Simulation summary

Ni4Mn (Immm, no. 71) by HSE06 (remark: doubtful: it relaxed to a cell whose proportions differ from the given one's by over 8%) -> volume 12 A^3/atom
TlO3Cl (R3m, no. 160) by HSE06 (remark: doubtful: it relaxed to a cell whose proportions differ from the given one's by over 8%) -> volume 19 A^3/atom
InZnAg2 (R3m, no. 160) by PET-MAD-S 1.6 (machine-learned potential) -> volume 19 A^3/atom
Mg3NSb (Pm-3m), at 2 GPa by PBEsol+D3(BJ) -> volume 15 A^3/atom